With GGA-PBEsol, we obtain for Ag1 Au1 Y6 Zn4 in I4/mmm, No. 139 a formation energy of -0.45 eV per atom. Calculations on Bi4 O3 S1 Te2 in C222, No. 21 with GGA-PBEsol yield a formation energy of -0.68 eV per atom. Calculations on ordered Cu<sub>4</sub>Sn<sub>0.5</sub>Ge<sub>0.5</sub> in P422, No. 89 with SCAN (remark: doubtful: it includes the strain energy of another functional's geometry) yield a formation energy of 0.15 eV per atom. With LDA, we obtain for Sc1 Te4 Y1 in C2/c, No. 15 (remark: doubtful: it includes the strain energy of another functional's geometry) a formation energy of -1.13 eV per atom. With MACE-MPA-0 (machine-learned potential), we obtain for C4 Ga1 Hf8 In1 Te2 in Imm2, No. 44 a formation energy of -0.82 eV per atom. Calculations on Al2 Ba2 Pt1 in R-3m, No. 166 with GGA-PBEsol yield a formation energy of -0.57 eV per atom. With r²SCAN, we obtain for FePtNi2 in Pm a formation energy of -0.20 eV per atom. With HSE, we obtain for KLiO in Cmce a formation energy of -1.43 eV per atom. Calculations on Sn2SSe2Te in Imm2 with r²SCAN yield a formation energy of -0.35 eV per atom. With SevenNet-0 (machine-learned potential), we obtain for Co1 Ga1 Nb1 Rh1 in I-4m2, No. 119 (remark: doubtful: it relaxed to a cell whose proportions differ from the given one's by over 8%) a formation energy of -0.44 eV per atom. Calculations on Al1 Cd1 P1 Ti6 in P-62c, No. 190 with PET-OMat-S (machine-learned potential) yield a formation energy of -0.41 eV per atom. With GGA-PBEsol, we obtain for YLuLa6O2 in Pmma a formation energy of -1.18 eV per atom.